DFT results

GaZnGeN3 (space group P2_1), (201)-oriented surface
functional: r2SCAN meta-GGA
surface energy: 1.75 J/m²

Cu2BaO4 (space group Fmmm), (012)-oriented surface
functional: r²SCAN+rVV10
ionization potential (IP): 5.26 eV

Ag8Ba (space group Cmcm), (010)-oriented surface
functional: r2SCAN meta-GGA
E_vac − EF: 3.43 eV

CuTlCs2GeTe4 (space group P2_12_12_1), temperature: 300
functional: Boltzmann equation in PET-MAD, on a structure that the potential relaxed and DFT didn't
isotropic average of the lattice thermal conductivity κl at 300 K from MLP-based BTE calculations: 0.20 W m-1 K-1
lattice thermal conductivity along the most conductive direction at 300 K from the Boltzmann transport equation with a machine-learned potential: 0.23 W m-1 K-1
lowest principal lattice thermal conductivity (LTC) at 300 K from a phonon BTE calculation with a machine learning potential (MLP): 0.17 W m-1 K-1
lattice thermal conductivity anisotropy ratio κ_max/κ_min at 300 K (BTE, machine-learned potential): 1.33
Tr(κL)/3 of the isotope-pure crystal at 300 K from the phonon Boltzmann equation with an ML interatomic potential: 0.20 W m-1 K-1
average fractional linewidth Γ/ω at T = 300 K from the phonon BTE with an ML potential: 7.06 %